ZrIn$_{3}$Y$_{3}$Te$_{8}$ (R$\bar{3}$m, No. 166) / SG4 / E$_{f}$: -0.90 eV/atom
Al$_{2}$Ni$_{2}$PtRu (P4mm, No. 99) / HSE06 hybrid DFT (remark: doubtful: it includes the strain energy of another functional's geometry) / E$_{f}$: -0.46 eV/atom
Cs$_{3}$HSe$_{2}$O$_{8}$ phase III / OFR2 / E$_{f}$: -1.29 eV/atom
PtAg3 (P-6m2) / GGA-PBEsol / E$_{f}$: -0.02 eV/atom
Al2SeSTe (Cc) / HSE06 hybrid DFT / E$_{f}$: -0.94 eV/atom
CoGe (Pnma) / optB86b-vdW (remark: doubtful: it includes the strain energy of another functional's geometry) / E$_{f}$: -0.22 eV/atom
BiLuO$_{4}$ (I4$_{1}$/a, No. 88) / AM05 (remark: doubtful: it includes the strain energy of another functional's geometry) / E$_{f}$: -1.92 eV/atom
TaHfSe (P4/nmm, No. 129) / PET-MAD-S 1.6 (machine-learned potential) (remark: doubtful: it includes the strain energy of another functional's geometry) / E$_{f}$: -0.86 eV/atom
Al$_{4}$FeMn (P4/mmm, No. 123) / TM (remark: doubtful: it includes the strain energy of another functional's geometry) / E$_{f}$: -0.31 eV/atom
Pb$_{3}$HgTe$_{4}$ (Pm$\bar{3}$m, No. 221) / r2SCAN meta-GGA / E$_{f}$: -0.36 eV/atom
MoCr$_{5}$Ge$_{2}$ (P$\bar{4}$m2, No. 115) / GGA-PBEsol / E$_{f}$: -0.14 eV/atom
Ni$_{2}$CuPt$_{6}$WMo$_{2}$ (Cmmm, No. 65) / r2SCAN meta-GGA / E$_{f}$: -0.23 eV/atom
ZrNiZn3 (P21/m) / PET-OMat-S (machine-learned potential) / E$_{f}$: -0.25 eV/atom
TiSi$_{2}$C$_{3}$ (P3m1, No. 156) / GGA-PBEsol / E$_{f}$: -0.14 eV/atom
InRhY (P$\bar{6}$2m, No. 189) / vdW-DF3-opt1 (remark: doubtful: it includes the strain energy of another functional's geometry) / E$_{f}$: -0.79 eV/atom
Hg$_{5}$SeTe$_{4}$ (I$\bar{4}$, No. 82) / r2SCAN meta-GGA / E$_{f}$: -0.21 eV/atom
AgCu$_{5}$Ti$_{4}$ (Cmmm, No. 65) / HSE06 hybrid DFT / E$_{f}$: 0.00 eV/atom
Pt$_{2}$Ti (Immm, No. 71) / GGA-PBEsol / E$_{f}$: -0.90 eV/atom
PdTi$_{6}$Sb (Pm$\bar{3}$, No. 200) / r2SCAN-L (remark: doubtful: it includes the strain energy of another functional's geometry) / E$_{f}$: -0.34 eV/atom
Sb$_{6}$S$_{2}$Se$_{2}$Te$_{5}$ (C2/m, No. 12) / r2SCAN+D3(BJ) / E$_{f}$: -0.19 eV/atom
Pd$_{2}$FeSeS (Ima2, No. 46) / PET-OMat-S (machine-learned potential) / E$_{f}$: -0.28 eV/atom
ZnIrMg$_{6}$ (I4/mmm, No. 139) / HSE06 hybrid DFT / E$_{f}$: -0.16 eV/atom
AlTaY (P4/nmm, No. 129) / PET-OMAD-S (machine-learned potential) / E$_{f}$: -0.21 eV/atom
Al6PAs2Sb3 (Cm) / r2SCAN meta-GGA / E$_{f}$: -0.42 eV/atom
In$_{4}$AlCu$_{3}$Ni$_{2}$ (Cm, No. 8) / r2SCAN meta-GGA / E$_{f}$: -0.15 eV/atom
Sb$_{4}$SeTe$_{5}$ (P2/m, No. 10) / rev-vdW-DF2 / E$_{f}$: -0.16 eV/atom
VZrHfTe$_{6}$ (Cm, No. 8) / rVV10 / E$_{f}$: -0.59 eV/atom
LaTeO (Cmce, No. 64) / SCAN+rVV10 (remark: doubtful: it includes the strain energy of another functional's geometry) / E$_{f}$: -2.67 eV/atom
LuLaS$_{3}$ (Pnma, No. 62) / MS1 (remark: doubtful: it includes the strain energy of another functional's geometry) / E$_{f}$: -2.27 eV/atom
Ga$_{3}$Al$_{3}$AuLa (P4mm, No. 99) / DFT-LDA (remark: doubtful: it includes the strain energy of another functional's geometry) / E$_{f}$: -0.46 eV/atom
RhAg3Zn4 (P4/mmm) / r2SCAN meta-GGA / E$_{f}$: -0.16 eV/atom
ScZr2Fe (Pnma) / DFT-LDA (remark: doubtful: it includes the strain energy of another functional's geometry) / E$_{f}$: -0.10 eV/atom